NiCaGeSi2 (I4mm)
functional: HSE03
calculated band gap: 0.00 eV

Ag2B (Pnnm), with the lattice vectors of Pt2B
functional: HSE
calculated band gap: 0.00 eV

Zr2Ge (I4/mcm)
functional: LDA (VWN)
calculated band gap: 0.00 eV

rock-salt ZnO (Fm-3m), -1% uniaxial strain along [111]
functional: vdW-DF-cx
calculated band gap: 1.01 eV
experiment: unstrained ZnO (hexagonal): band gap 3.2 eV (300 K, direct)

HgS (Fm-3m), with the lattice vectors of PbS
functional: HSE
calculated band gap: 0.00 eV
experiment: unstrained HgS (red HgS, P3121): band gap 2.1 eV

CdZn2MgS2Se2 (Pm)
functional: MS-B86bl
calculated band gap: 1.85 eV

SrTlFCl2 (P21/m), with the lattice vectors of TlCdFCl2
functional: HISS
calculated band gap: 5.51 eV

RuCrNb2 (Fm-3m)
functional: vdW-DF-C09
calculated band gap: 0.00 eV

SnGeSe3 (P21/c)
functional: DFT-LDA
calculated band gap: 0.74 eV

wakefieldite (VYO4), (001)-plane biaxial strain: -4.5%, cell clamped out of plane
functional: GGA-PBEsol
calculated band gap: 2.98 eV
experiment: unstrained VYO4 (I41/amd): band gap 3.8 eV

Sn3Rh4Nb4Sb (P-43m)
functional: HSE
calculated band gap: 0.00 eV

SnMg2GeAs4 (I-4), with the lattice vectors of Cd2SnGeAs4
functional: HSE
calculated band gap: 1.26 eV

Cs4SiGeS6 (Cm), at 4 GPa
functional: GGA-PBEsol
calculated band gap: 2.50 eV

Au9InSb2 (P-3m1)
functional: rVV10
calculated band gap: 0.00 eV

SnGe4Si (P3m1)
functional: HSE
calculated band gap: 0.17 eV

Au2RbCs3P2 (Pm), -1.5% equibiaxial strain in (001)
functional: GGA-PBEsol
calculated band gap: 0.57 eV